[r2SCAN meta-GGA] monoclinic Pd8CrMo2 (C2/m): mean Bader effective charge Q_B of Mo = 0.84 e, mean Bader effective charge Q_B of Cr = 1.00 e, mean Bader effective charge Q_B of Pd = -0.33 e
[r2SCAN meta-GGA] hexagonal RuZrY (P-62m): small-sphere absorption in water over the 400–700 nm range = 11 μm²/μm³, small-sphere absorption in water over the 700–1350 nm range = 5.2 μm²/μm³
[r²SCAN+U+rVV10 shifted to the HSE06 gap] triclinic Sn2MnBaBr8 (P-1): refractive index (589 nm, 55° from c) = 2.20, index of refraction at 30° to the b-axis for a wavelength of 589 nm = 2.26, refractive index (589 nm, 35° from c) = 2.30
[HSE06 hybrid DFT] triclinic C7H8CuIN2O (P-1): theoretical energy gap = 2.80 eV